Simulation summary

NaPtTl2F6 (I4/mmm) / GGA-PBEsol / density of states within about 0.2 eV of the Fermi energy: 0.494 states/eV per atom
In$_{7}$Te (Fm$\bar{3}$m), +1.5% [110] uniaxial strain, lateral dimensions fixed / HSE / computed band gap E$_{g}$: 0.00 eV